Simulation summary

## Y4CoPd(0 0 1) (C2/c), 5.1 Å thick film
LDA results
electron work function: 2.3 eV

## AuAgSn2(0 1 0) (P21/m), 6.5 Å thick film
PBEsol results
remark: doubtful: the k-mesh, or the interpolation on it, may be too coarse
electron work function: 4.3 eV

## MoNi2Si2 (P4/mbm), (100) surface, 13.4 Å film
HISS results
electron work function: 5.3 eV

## Ag4Cu5(0 0 1) (P-1), 11.6 Å thick film
r2SCAN results
electron work function: 4.1 eV

## MnHgTe2(11-20) (R-3m), 5.7 Å thick film
HSE06 results
electron work function: 5.0 eV

## TiPtAu(1 1 0) (I4mm), 9.4 Å thick film
TASK results
electron work function: 4.3 eV

## ordered HfS1.4Se0.6, Br_S center (site 6 of 7) in a sheet, sublattice concentration 1/14
MS-PBEl results
remark: doubtful
electron work function: 4.8 eV

## Mg2Zr2Zn, (001)-oriented film, ~10 Å thick, indexed on the ordered crystal's axes, outermost Mg replaced by Cd
HISS+SOC results
electron work function: 3.5 eV